| Formula | Symmetry | Theory | Result |
|---|---|---|---|
| Ni₃AlGe (nickel aluminum germanide) | P1̄ | DFT-r2SCAN | L* value 76; CIELAB red-green coordinate a* 1; b* coordinate in CIELAB colour space 7; C*ab 8 |
| SrIn₂Bi intermetallic | P4/mmm | r²SCAN+rVV10 | σ_abs/V for a small spherical nanoparticle in water at λ = 400–700 nm 15 μm²/μm³; σ_abs/V for a small spherical nanoparticle in water at λ = 700–1350 nm 2.8 μm²/μm³ |
| Ca₂Pd₄AlSi₃ (calcium palladium aluminum silicide) | P4̄m2 | DFT-r2SCAN | interband contribution to ε2 at 3 eV 5.1; interband contribution to ε2 at 5 eV 5.7 |
| TiZn₄ intermetallic | Imma | DFT-r2SCAN | average Bader volume of Ti 11.3 Å^3; average Bader volume of Zn 15.4 Å^3 |
| Cs3IrCl7 | P4/mbm | r²SCAN+rVV10 | formation energy per atom -1.66 eV per atom |
| Rh₃SnB (rhodium tin boride) | R3̄m | DFT-r2SCAN | average Bader volume of Rh 15.7 Å^3; average Bader volume of Sn 17.1 Å^3; average Bader volume of B 6.8 Å^3 |
| V₂WFe intermetallic | P4/mmm | DFT-r2SCAN | ωp 4.93 eV; square root of the mean-square Fermi velocity 4.48 ×10⁵ m/s; ρλ 10.1 ×10⁻¹⁶ Ω m²; plasma frequency along the direction where it is lowest 4.86 eV; maximum plasma frequency 4.97 eV; figure of merit ρλ along the optimal transport axis 9.66 ×10⁻¹⁶ Ω m² |
| PbPaCl6 | P-31c | r²SCAN+rVV10 | CBM effective mass 5.00 m0 |
| YMn2CP | Cmcm | DFT-r2SCAN | interband contribution to ε2 at 0.5 eV 16; interband contribution to ε2 at 0.75 eV 39; interband contribution to ε2 at 1 eV 37; interband contribution to ε2 at 1.25 eV 28; interband contribution to ε2 at 1.5 eV 22; interband contribution to ε2 at 2 eV 17 |
| AgZrF₅ (silver zirconium fluoride) | Immm | DFT-r2SCAN | energy above the convex hull 90 meV per atom; crystal binding energy relative to isolated atoms 5.01 eV per atom; density 3.91 g/cc |
| KTl₂BS₃ | P2₁/m | r²SCAN+rVV10 | sulfur 3p occupation number per atom 4.6; centroid of the occupied S 3p PDOS (E_VBM = 0) -2.50 eV |
| SrLaVO₄ (strontium lanthanum vanadium oxide) | I4mm | r²SCAN+U | ΔE to next VB (same spin) 0.00 eV |